{"formula": "indium zinc oxide (amorphous, 1 In per 1 Zn)", "case": "O atom (bonded to 1 In and 3 Zn; 2.98 Å from the defect) at an O vacancy (charge +2; the missing O was bonded to 2 In and 1 Zn; nearest metals In at 2.1 Å, Zn at 2.2 Å, In at 2.3 Å, Zn at 2.9 Å and In at 2.9 Å)", "xc": "r²SCAN", "remark": "not checked against measurements; a learned potential made the glass; without the cell's charged background, about 0.2 eV higher per unit of positive charge; with the core hole its sign may differ", "initial-state ΔBE(O 1s) vs. the O mean in the defect-free film [eV]": 0.00, "O 1s BE shift (initial state only, same atom, defective minus pristine) [eV]": 0.21}
{"formula": "a-In–Ga–Zn–O with cation ratio In:Ga:Zn = 2:2:1", "case": "O atom (bonded to 1 In, 2 Ga and 1 Zn; to 1 In and 2 Ga without the defect; 3.71 Å from the defect) at interstitial H (charge -1; as a hydroxyl; nearest metals In at 2.5 Å, In at 2.7 Å, Ga at 2.8 Å, In at 2.8 Å and In at 2.9 Å)", "xc": "r²SCAN", "remark": "not checked against measurements; a learned potential made the glass; metals trap two of the electrons, and in HSE06 such forms are almost never as stable as charge +1; without the cell's charged background, about 0.2 eV higher per unit of positive charge; with the core hole its sign may differ", "initial-state ΔBE(O 1s) vs. the O mean in the defect-free film [eV]": -0.04, "O 1s BE shift (initial state only, same atom, defective minus pristine) [eV]": -0.26}